DFT results

formula & symmetry & case & method & remark & result & lab value \\
\hline
ordered Si$_{1.5}$Ge$_{0.5}$C & #119 & uniaxial ε_[110] = +1.6%, ε$_{⊥}$ = 0 & vdW-DF & - & DOS near E$_{F}$ (about ±0.2 eV) 0.198 states/eV per atom & - \\
Bi3Sb2Te5 & R-3m & +2% uniaxial strain along [0001] & GGA-PBEsol & - & DOS near E$_{F}$ (about ±0.2 eV) 0.582 states/eV per atom; strain energy 1.131 meV per atom; σ (uniaxial, tension positive) 0.422 GPa & - \\
LaAl$_{2}$Ge$_{2}$ & #164 & +1.5% equibiaxial strain in (0001), other strain components zero & GGA-PBEsol & - & DOS near E$_{F}$ (about ±0.2 eV) 0.364 states/eV per atom; strain energy 4.923 meV per atom; average in-plane stress (tensile positive) 2.201 GPa & - \\
HfMoS$_{4}$ & - & two-dimensional crystal, +2.25% in-plane biaxial strain & rev-vdW-DF2 & - & DOS near E$_{F}$ (about ±0.2 eV) 0.569 states/eV per atom; strain energy 13.14 meV per atom; mean normal membrane stress (tension positive) 2.842 N/m & - \\
body-centered cubic Ag & - & - & r²SCAN & - & DOS near E$_{F}$ (about ±0.2 eV) 0.272 states/eV per atom; avg. Fermi velocity v$_{F}$ 14.40 10⁵ m/s & - \\
ordered Hf$_{0.2}$Zr$_{0.8}$N & #87 & (100) plane strained biaxially by +1.2% & revPBE & - & DOS near E$_{F}$ (about ±0.2 eV) 0.350 states/eV per atom; strain energy 5.202 meV per atom; average in-plane stress (tensile positive) 5.623 GPa & - \\
MnZn & Pm-3m & - & r²SCAN & - & DOS near E$_{F}$ (about ±0.2 eV) 0.489 states/eV per atom; avg. Fermi velocity v$_{F}$ 6.374 10⁵ m/s; spin polarization around the Fermi energy -41.07 %; largest local magnetic moment (spin contribution) 3.824 μB & Mn0.50Zn0.50 (alloy, β1, CsCl type, Pm-3m): ordered moment 3.4 μB (for Mn, canted, total Mn moment, neutron diffraction) \\
Ta$_{2}$W$_{3}$N$_{5}$ & #187 & +2.4% equibiaxial strain in (0001), other strain components zero & GGA-PBE & - & DOS near E$_{F}$ (about ±0.2 eV) 0.394 states/eV per atom; strain energy 29.07 meV per atom; average in-plane stress (tensile positive) 17.44 GPa & - \\
TiSe$_{2}$ & - & two-dimensional crystal & r²SCAN & - & DOS near E$_{F}$ (about ±0.2 eV) 0.179 states/eV per atom; mean 2D Young's modulus 67.46 N/m & - \\
Ti$_{2}$NbCN$_{2}$ & #164 & (0001) plane strained biaxially by -1.5% & r²SCAN & doubtful: the k-mesh, or the interpolation on it, may be too coarse & DOS near E$_{F}$ (about ±0.2 eV) 0.346 states/eV per atom & - \\
Cu$_{2}$SnMoS$_{6}$ & #146 & - & RPBE & - & DOS near E$_{F}$ (about ±0.2 eV) 0.332 states/eV per atom & - \\
Pd$_{6}$Ge$_{2}$Si & #174 & - & SCAN & - & DOS near E$_{F}$ (about ±0.2 eV) 0.206 states/eV per atom & - \\
Zr$_{3}$NbC$_{4}$ & #221 & - & GGA-PBEsol & - & DOS near E$_{F}$ (about ±0.2 eV) 0.231 states/eV per atom; G$_{VRH}$ 185.8 GPa; E$_{VRH}$ 448.9 GPa; c$_{11}$ 543.3 GPa; c$_{12}$ 112.8 GPa; c$_{44}$ 168.4 GPa & - \\
In$_{4}$NAs$_{3}$ & #160 & +2.4% equibiaxial strain in (10-10), other strain components zero & GGA-PBE & - & DOS near E$_{F}$ (about ±0.2 eV) 0.110 states/eV per atom & - \\
MnNiSSe & #26 & uniaxial [100] strain of +1% & LDA & - & DOS near E$_{F}$ (about ±0.2 eV) 0.424 states/eV per atom; spin polarization around the Fermi energy 77.91 %; largest local magnetic moment (spin contribution) 3.616 μB & - \\
C1 N2 Ti2 W1 & Imm2 & - & MS2 & - & DOS near E$_{F}$ (about ±0.2 eV) 0.380 states/eV per atom & - \\
VTaSe4 & P-6m2 & - & r²SCAN & - & DOS near E$_{F}$ (about ±0.2 eV) 0.466 states/eV per atom; spin polarization around the Fermi energy 12.36 %; largest local magnetic moment (spin contribution) 1.139 μB & - \\
Re1 S2 Te2 V1 & P-6m2 & - & r²SCAN+rVV10 & - & DOS near E$_{F}$ (about ±0.2 eV) 0.338 states/eV per atom; spin polarization around the Fermi energy -16.78 %; largest local magnetic moment (spin contribution) 1.042 μB & - \\
Ir$_{3}$Cu$_{5}$ & #35 & lattice parameters set to Ir$_{3}$Co$_{5}$ values & GGA-PBE & - & DOS near E$_{F}$ (about ±0.2 eV) 0.677 states/eV per atom & - \\
MoReSe$_{4}$ & #187 & - & LDA & - & DOS near E$_{F}$ (about ±0.2 eV) 0.618 states/eV per atom; spin polarization around the Fermi energy 4.62 %; largest local magnetic moment (spin contribution) 0.183 μB & - \\
ZrMoN$_{2}$ & #164 & - & LDA & - & DOS near E$_{F}$ (about ±0.2 eV) 0.321 states/eV per atom; avg. Fermi velocity v$_{F}$ 3.655 10⁵ m/s; G$_{VRH}$ 197.6 GPa; E$_{VRH}$ 490.5 GPa; c$_{11}$ 490.0 GPa; c$_{12}$ 190.2 GPa & - \\
Pb₂HfNbO₆ & I4mm & at the lattice parameters of Pb₂HfTiO₆ & GGA-PBEsol & - & DOS near E$_{F}$ (about ±0.2 eV) 0.387 states/eV per atom & - \\
C1 Ge2 Mn2 Y1 & P4/mmm & - & GGA-PBE & - & DOS near E$_{F}$ (about ±0.2 eV) 0.636 states/eV per atom; spin polarization around the Fermi energy -21.95 %; largest local magnetic moment (spin contribution) 0.631 μB & - \\
TaV3C4 & Pm-3m & - & LDA & - & DOS near E$_{F}$ (about ±0.2 eV) 0.538 states/eV per atom & - \\
Ga$_{3}$NAs$_{2}$ & #156 & uniaxial ε_[0001] = +1%, ε$_{⊥}$ = 0 & PBE+D4 & - & DOS near E$_{F}$ (about ±0.2 eV) 0.108 states/eV per atom & - \\
MnP-type CrP & - & (001) plane strained biaxially by +0.75% & r²SCAN & - & DOS near E$_{F}$ (about ±0.2 eV) 0.735 states/eV per atom; strain energy 1.542 meV per atom; average in-plane stress (tensile positive) 2.813 GPa & - \\
Sb$_{2}$O$_{3}$ & #132 & - & PBE+D3(BJ) & doubtful & DOS near E$_{F}$ (about ±0.2 eV) 0.087 states/eV per atom & - \\
omega-phase Ti & - & - & RPBE & - & DOS near E$_{F}$ (about ±0.2 eV) 0.939 states/eV per atom; avg. Fermi velocity v$_{F}$ 2.140 10⁵ m/s & - \\
SiC & #40 & - & GGA-PBEsol & - & DOS near E$_{F}$ (about ±0.2 eV) 0.190 states/eV per atom & - \\
TaMoSSe$_{3}$ & #156 & +2% equibiaxial strain in (0001), other strain components zero & PBE+D3(BJ) & - & DOS near E$_{F}$ (about ±0.2 eV) 0.449 states/eV per atom; strain energy 10.38 meV per atom; average in-plane stress (tensile positive) 4.255 GPa & - \\
Ti$_{2}$P$_{3}$I$_{3}$ & #6 & lattice parameters set to Hf$_{2}$P$_{3}$I$_{3}$ values & PBE+D3(BJ) & doubtful & DOS near E$_{F}$ (about ±0.2 eV) 0.359 states/eV per atom & - \\
Li$_{3}$Ag$_{3}$Sn$_{2}$ & #25 & (001) plane strained biaxially by -3% & r²SCAN & - & DOS near E$_{F}$ (about ±0.2 eV) 0.274 states/eV per atom & - \\